formula, space group, system, theory, remark, result
Mg2AgAu3Cd10, Cm, -, r2SCAN, -, density of states within about 0.4 eV of the Fermi energy 0.272 states/eV per atom
Zn2SnAs3, Cm, Imm2 site ordering, PBEsol, -, density of states within about 0.4 eV of the Fermi energy 0.384 states/eV per atom; total energy with respect to the Cc-ordered phase 0.609 meV per atom
MgMnSe2, P4/mmm, -, r2SCAN+SOC, not the ground state, density of states within about 0.4 eV of the Fermi energy 0.059 states/eV per atom; maximum local spin moment 4.468 μB; maximum magnitude of the site-projected orbital moment 0.006 μB
TiNiAl6, C2, under uniaxial strain of -1.6% in the [100] direction, PBEsol, -, density of states within about 0.4 eV of the Fermi energy 0.407 states/eV per atom; E_strained − E_unstrained 1.903 meV per atom; uniaxial stress (tension positive) -2.688 GPa
Ta2TiWCo8, P-4m2, under an applied pressure of 8 GPa, LDA, -, density of states within about 0.4 eV of the Fermi energy 1.540 states/eV per atom; maximum local spin moment 0.000 μB
tungsten dioxide, Pbcn, -, AM05, -, density of states within about 0.4 eV of the Fermi energy 0.308 states/eV per atom
TiZr15, Pm-3m, -, PBEsol, -, density of states within about 0.4 eV of the Fermi energy 1.772 states/eV per atom
Mg4BC, P-3m1, "ordered, space group P-3m1, 100% unlike pairs", r2SCAN, -, density of states within about 0.4 eV of the Fermi energy 0.274 states/eV per atom; total energy with respect to the P3m1-ordered phase -0.027 meV per atom
ZrSnPt3Se10, P3m1, -, GFN1-xTB (tight binding), doubtful: it relaxed to a cell whose proportions differ from the given one's by over 8%, density of states within about 0.4 eV of the Fermi energy 0.587 states/eV per atom
NbW3SSe7, P3m1, under an applied pressure of 1.5 GPa, TASK, -, density of states within about 0.4 eV of the Fermi energy 0.205 states/eV per atom
Y6As5S, C2/m, +2% (001) biaxial strain, SCAN+rVV10, -, density of states within about 0.4 eV of the Fermi energy 0.168 states/eV per atom
Pt2NiAgCo8, P2/m, "+2% uniaxial strain along [010], other dimensions held", BEEF-vdW, -, density of states within about 0.4 eV of the Fermi energy 1.089 states/eV per atom; DOS spin polarization near EF -70.90 %; maximum local spin moment 1.762 μB
HfFe6Ge4Si2, P6/mmm, -, r2SCAN, doubtful: this method may have relaxed the cell to another structure than the given one, density of states within about 0.4 eV of the Fermi energy 0.460 states/eV per atom; maximum local spin moment 2.335 μB
Ti4CoCu8Al3, P4/mmm, -0.8% (001) biaxial strain, r2SCAN, -, density of states within about 0.4 eV of the Fermi energy 0.550 states/eV per atom; DOS spin polarization near EF 2.46 %; maximum local spin moment 1.807 μB
SrCd6Zn4, P-6m2, -, PBEsol, -, density of states within about 0.4 eV of the Fermi energy 0.285 states/eV per atom
Ta4Ru2NiAl9, P4mm, -, HSE06, -, density of states within about 0.4 eV of the Fermi energy 0.455 states/eV per atom; Voigt–Reuss–Hill shear modulus 75.93 GPa; Hill-averaged Young's modulus 197.7 GPa; second-order elastic constant C11 246.6 GPa; second-order elastic constant C12 131.0 GPa; second-order elastic constant C13 128.3 GPa
CaNi2Pd2Ga6, Amm2, -, PBEsol, -, density of states within about 0.4 eV of the Fermi energy 0.378 states/eV per atom
V2Co4PtGeSi4, I4mm, at 5 GPa, PBEsol, -, density of states within about 0.4 eV of the Fermi energy 0.670 states/eV per atom; maximum local spin moment 0.000 μB
RhFeNi2O6, R3, "ordered, space group R3, 100% unlike pairs", r2SCAN, -, density of states within about 0.4 eV of the Fermi energy 0.338 states/eV per atom; DOS spin polarization near EF 91.18 %; maximum local spin moment 3.969 μB
In5AlN4P2, P3m1, under uniaxial strain of +1% in the [11-20] direction, AM05, -, density of states within about 0.4 eV of the Fermi energy 0.091 states/eV per atom
Pt4Cu2InGa, P4/mmm, on the lattice of Pt4Ag2InGa, r2SCAN, -, density of states within about 0.4 eV of the Fermi energy 0.322 states/eV per atom
SrMnNiGe2, F222, I-4m2 site ordering, SOGGA, -, density of states within about 0.4 eV of the Fermi energy 0.624 states/eV per atom; DOS spin polarization near EF 11.78 %; maximum local spin moment 3.078 μB
Sn3Si3P8, Pm, -, LAK, -, density of states within about 0.4 eV of the Fermi energy 0.100 states/eV per atom
SrMn2N3, Cmcm, -2.25% (010) biaxial strain, PBEsol, -, density of states within about 0.4 eV of the Fermi energy 0.618 states/eV per atom; E_strained − E_unstrained 10.38 meV per atom; half-trace of the in-plane stress tensor (compression negative) -4.459 GPa
Fe6ZrGe4, R-3m, parallel spins, LDA, -, density of states within about 0.4 eV of the Fermi energy 1.099 states/eV per atom; DOS spin polarization near EF -44.14 %; maximum local spin moment 1.526 μB
Al9Y3N2, P-3m1, cell parameters taken from Al9In3N2, HSEsol, -, density of states within about 0.4 eV of the Fermi energy 0.348 states/eV per atom
TaWMoN3, R3, under uniaxial strain of +1.5% in the [0001] direction, r2SCAN, -, density of states within about 0.4 eV of the Fermi energy 0.417 states/eV per atom; E_strained − E_unstrained 4.705 meV per atom; uniaxial stress (tension positive) 9.896 GPa
Hf2MnPt9, P4/mmm, "collinear AFM, moments changing sign from one (110) plane to the next", r2SCAN, -, density of states within about 0.4 eV of the Fermi energy 0.504 states/eV per atom; maximum local spin moment 4.168 μB
YNi4B, P6/mmm, -0.5% (0001) biaxial strain, SCAN, -, density of states within about 0.4 eV of the Fermi energy 0.568 states/eV per atom
V2GaS4, I41/amd, under uniaxial strain of +2% in the [110] direction, HSE06, "doubtful: the cells may be in different spin or electronic states, so their differences needn't come from the stated change", density of states within about 0.4 eV of the Fermi energy 0.189 states/eV per atom; maximum local spin moment 2.079 μB
Y4RuNi3, I4/mmm, +1.5% (001) biaxial strain, r2SCAN+SOC, -, density of states within about 0.4 eV of the Fermi energy 0.614 states/eV per atom
W2CoRh, P1, -, r2SCAN, -, density of states within about 0.4 eV of the Fermi energy 0.815 states/eV per atom